DFT results

At the DFT-PBEsol level, BaInGa$_{3}$ in I$\bar{4}$m2, #119 (under biaxial strain of +2% in the (001) plane) (remark: without LO-TO splitting) shows a top zone-centre optical mode of 200 cm⁻¹. At the DFT-PBEsol level, half-Heusler MgCuSb (remark: without LO-TO splitting) shows a top zone-centre optical mode of 219 cm⁻¹. At the PET-OMat-S (machine-learned potential) level, MgNi$_{3}$S$_{4}$ in P$\bar{4}$3m, #215 ([001]–[110] shear strain: +4.5%) (remark: without LO-TO splitting) shows a top zone-centre optical mode of 449 cm⁻¹. At the DFT-r2SCAN level, Sb$_{2}$AlP$_{2}$As in P$\bar{3}$m1, #164 (remark: without LO-TO splitting) shows a top zone-centre optical mode of 251 cm⁻¹. According to DFT-PBEsol, Sr2Li2HfSe5 in C2/m (-1.5% biaxial strain in the (001) plane, other dimensions held) (remark: without LO-TO splitting) has a top zone-centre optical mode of 443 cm⁻¹. According to DFT-HSE06, ε-TiO (under biaxial strain of -2.4% in the (10$\bar{1}$0) plane) (remark: without LO-TO splitting) has a top zone-centre optical mode of 629 cm⁻¹. According to PET-OMAD-S (machine-learned potential), ordered Hf$_{0.5}$Ti$_{0.5}$GeO$_{4}$ in Cmm2, #35 (remark: without LO-TO splitting) has a top zone-centre optical mode of 798 cm⁻¹. At the CHGNet 0.3.0 (machine-learned potential) level, ordered Cd$_{0.75}$Hg$_{0.25}$SbAs in R3m, #160 (under biaxial strain of +1.5% in the (0001) plane) (remark: doubtful: it relaxed to a cell whose proportions differ from the given one's by over 8%; without LO-TO splitting) shows a top zone-centre optical mode of 146 cm⁻¹. According to PET-OMat-S (machine-learned potential), Sc$_{2}$CuAl in P4/mmm, #123 (remark: without LO-TO splitting) has a top zone-centre optical mode of 274 cm⁻¹. According to DFT-HSE06, NbFe$_{4}$Pd in F$\bar{4}$3m, #216 (remark: without LO-TO splitting) has a top zone-centre optical mode of 340 cm⁻¹. According to PET-OMAD-S+D3(BJ) (machine-learned potential), CsKTe in P4/nmm, #129 (remark: without LO-TO splitting) has a top zone-centre optical mode of 145 cm⁻¹. According to DFT-PBEsol, ScCdNi$_{4}$ in F$\bar{4}$3m, #216 (under uniaxial strain of -2% in the [001] direction) (remark: without LO-TO splitting) has a top zone-centre optical mode of 360 cm⁻¹. At the EAM (force field) level, TiCu3 in Pmmn (-0.5% uniaxial strain along [100]) (remark: without LO-TO splitting) shows a top zone-centre optical mode of 288 cm⁻¹. According to PBEsol0, BaLaCuSe$_{3}$ in Cmcm, #63 (cell parameters taken from BaYCuSe$_{3}$) (remark: without LO-TO splitting) has a top zone-centre optical mode of 233 cm⁻¹. According to DFT-HSE06, C54 TiGe$_{2}$ in Fddd, #70 (under biaxial strain of -1% in the (001) plane) (remark: without LO-TO splitting) has a top zone-centre optical mode of 324 cm⁻¹. At the PET-OMat-S (machine-learned potential) level, IrNiCuAl in F-43m (remark: without LO-TO splitting) shows a top zone-centre optical mode of 310 cm⁻¹. According to MACE-MPA-0 (machine-learned potential), SrCaMgPAs in Cmc21 (remark: without LO-TO splitting) has a top zone-centre optical mode of 296 cm⁻¹. At the PET-OMAD-S+D3(BJ) (machine-learned potential) level, KScS2 in P-3m1 (remark: without LO-TO splitting) shows a top zone-centre optical mode of 351 cm⁻¹. At the DFT-PBEsol level, KAgZnS2 in P2/c (remark: doubtful: it relaxed to a cell whose proportions differ from the given one's by over 8%; without LO-TO splitting) shows a top zone-centre optical mode of 328 cm⁻¹. At the DFT-r2SCAN level, Zr$_{2}$VSi$_{2}$Ge in Cmmm, #65 (remark: without LO-TO splitting) shows a top zone-centre optical mode of 379 cm⁻¹. At the DFT-HSE06 level, Ru$_{2}$Al$_{3}$ in I4/mmm, #139 (-4.5% equibiaxial strain in (110), other strain components zero) (remark: without LO-TO splitting) shows a top zone-centre optical mode of 484 cm⁻¹. According to r2SCAN+D3(BJ), SrN$_{3}$Cl in P2$_{1}$/m, #11 (remark: without LO-TO splitting) has a top zone-centre optical mode of 2169 cm⁻¹. At the SevenNet-l3i5 (machine-learned potential) level, RuIrGeSi in Cmmm, #65 (remark: without LO-TO splitting) shows a top zone-centre optical mode of 372 cm⁻¹. According to DFT-PBEsol, SrB$_{2}$PtO$_{6}$ in R$\bar{3}$, #148 (under biaxial strain of +1% in the (11$\bar{2}$0) plane) (remark: without LO-TO splitting) has a top zone-centre optical mode of 1261 cm⁻¹.